Simulation summary

La5NO2S4 in C2/m
functional: DFT (r2SCAN)
dν/dP of the highest-wavenumber mode: 4.8 cm-1/GPa
mode Grüneisen parameter γ(ω_max): 0.74
minimum of −∂ln ω_i/∂ln V over modes with ω_i ≥ 50 cm-1: 0.69
K: 81 GPa